Within SevenNet-l3i5 (machine-learned potential), L10 FeNi (space group P4/mmm, tetragonal) ((100) in-plane biaxial strain of +3%) (remark: without LO-TO splitting) is found to have a highest phonon wavenumber at q = 0 (without LO–TO splitting) of 196 cm⁻¹.
Within PET-OMat-S (machine-learned potential), ordered In₀.₇₅Ga₀.₂₅Te₀.₈₇₅S₀.₁₂₅ (space group Amm2, orthorhombic) (ε_[100] = -1%, uniaxial) is found to have a cell volume per atom of 31.6 Å³ per atom.
Sn₃TiS₄Se₄ (space group C2/m, monoclinic) ((010) in-plane biaxial strain of +3%) was studied in DFT (PBEsol), where its cell volume per atom equals 24.6 Å³ per atom.
BiTl (space group P4/mmm, tetragonal) was studied in PBE+D3(BJ), where its density of states N(E) averaged over approximately E_F ± 0.4 eV equals 0.505 states/eV per atom and its highest phonon frequency at q = 0 for the cell used in the calculation equals 73.72 cm⁻¹.
SrCo2ZrO6 (space group P4/mmm) was studied in WC (remark: doubtful), where its density of states N(E) averaged over approximately E_F ± 0.2 eV equals 0.396 states/eV per atom.
Sn6P3I2Cl (space group C2/m) (at 0.5 GPa) was studied in DFT (PBE), where its calculated E_g equals 0.00 eV.
Ag₃Au (space group Cmmm, orthorhombic) was studied in DFT (r2SCAN), where its density of states N(E) averaged over approximately E_F ± 0.2 eV equals 0.262 states/eV per atom and its average band velocity magnitude at E_F equals 12.77 10⁵ m/s.
Within DFT (PBE), Ta3Ti2WN6 (space group P3) (+1.2% biaxial strain in the (0001) plane) is found to have a cell volume per atom of 11.3 Å³ per atom.
Ga₂InP₂As (space group Imm2, orthorhombic) (ε_[100] = -2.4%, uniaxial) was studied in DFT (PBE), where its cell volume per atom equals 23.4 Å³ per atom.
WTiO₄ (space group I4̄m2, tetragonal) ((001)-plane biaxial strain: -2.25%, cell clamped out of plane) was studied in DFT (r2SCAN), where its average nearest-neighbour interatomic distance equals 1.908 Å, its shortest O–X distance (X in the first shell) equals 1.907 Å and its longest O–X distance (X = first-shell neighbor) equals 2.113 Å.
CdGeAs₄N₂ (space group P6̄m2, hexagonal) was studied in DFT (PBEsol), where its density of states N(E) averaged over approximately E_F ± 0.2 eV equals 0.440 states/eV per atom.
Within optB88-vdW, MoNbTi2O8 (space group C2/m) is found to have a density of states N(E) averaged over approximately E_F ± 0.4 eV of 0.416 states/eV per atom, a DOS spin polarization near E_F of 24.91 % and a largest local spin magnetic moment μ_spin of 1.332 μ_B.